{"compound": "MoTi2Ta2P5", "space_group": "P-6m2, No. 187", "method": "PBEsol", "transverse speed of sound in a polycrystal [km/s]": 3.746, "elastic Debye temperature [K]": 501.6}
{"compound": "Sn2CdPbSe4", "space_group": "C2/m, No. 12", "system": "+1.5% (010) biaxial strain", "method": "HSE06", "longest distance from Pb to its first shell of neighbours [Å]": 3.112, "strain normal to the (010) plane [%]": -1.108}
{"compound": "GaRh2V", "space_group": "Fm-3m, No. 225", "method": "PBEsol", "density of states within about 0.2 eV of the Fermi level [states/eV per atom]": 1.353, "mean Fermi velocity [10⁵ m/s]": 1.769, "spin polarisation near the Fermi level [%]": 63.43, "largest spin moment on one atom [μB]": 1.130}
{"compound": "CdZn3O2S2", "space_group": "C2, No. 5", "system": "+3% biaxial (001) strain at constant perpendicular cell length", "method": "PBEsol", "lowest optical phonon at the zone centre (negative if imaginary) [cm⁻¹]": 81.44}
{"compound": "Ga2Al2N3As", "space_group": "Cmm2", "system": "on the lattice of Ga2Al2N3P", "method": "optB86b-vdW", "computed band gap [eV]": 0.00}
{"compound": "CdZn4S3Se2", "space_group": "I4mm, No. 107", "method": "PBEsol", "formation energy [eV per atom]": -0.50}
{"compound": "NbLuMg2O6", "space_group": "R3, No. 146", "method": "PBEsol", "bulk modulus [GPa]": 151}
{"compound": "Sr4SSe3", "space_group": "Pmmm", "method": "r²SCAN", "remark": "without LO-TO splitting", "highest zone-center phonon frequency [cm⁻¹]": 209}
{"compound": "PtSnZrTe6", "space_group": "Cm, No. 8", "method": "rVV10", "formation energy [eV per atom]": -0.38}
{"compound": "ZnCdMgTe3", "space_group": "P1, No. 1", "method": "PBEsol", "static dielectric constant": 10.2}
{"compound": "In4Al2NSb5", "space_group": "Pm", "method": "HSEsol", "density of states within about 0.4 eV of the Fermi level [states/eV per atom]": 0.102}
{"compound": "TiW", "space_group": "Cmmm", "method": "MS-B86bl", "density of states within about 0.2 eV of the Fermi level [states/eV per atom]": 1.342, "mean Fermi velocity [10⁵ m/s]": 4.176}